Formula, Space group, Case, Theory, Typical nearest-neighbor distance d(Ga–Ga) [angstrom], Typical interatomic distance from gallium to the closest copper atom [angstrom], Typical interatomic distance from gallium to the closest aluminum atom [angstrom], Typical nearest-neighbor distance d(Cu–Cu) [angstrom], Typical interatomic distance from copper to the closest aluminum atom [angstrom], Typical nearest-neighbor distance d(Al–Al) [angstrom]
copper dialuminide, "I4/mcm, tetragonal", "Ga randomly substituted for Al, 6.2 defects per 100 lattice sites, i.e. 9% of the Al sublattice", DFT (PBEsol), 3.76, 2.57, 2.66, 2.41, 2.55, 2.71